Within SevenNet-l3i5 (machine-learned potential), Zr<sub>2</sub>HfCN<sub>2</sub> (space group P3m1, No. 156) is found to have a lowest optical phonon frequency at Γ (imaginary shown as negative) of 69.70 cm-1.